DFT results

At the r2SCAN+rVV10//rev-vdW-DF2 level, the reaction SiBrCl2* → SiCl2* + Br* on Si-terminated tetragonal WSi2(112) (remark: the same calculation in rev-vdW-DF2 missed its lab check; the saddle is mainly another motion than the bond's breaking) shows an activation energy (E_a) relative to the adsorbed reactant state of 0.18 eV.